Simulation summary

Cu2Th3S7 in P21/c, #14 by DFT-r2SCAN => shear modulus 23 GPa, Young's modulus 63 GPa
Ca2NiSi3(011) in Fddd, #70, ISPIN = 1 by DFT-PBEsol => surface energy 1.08 J/m2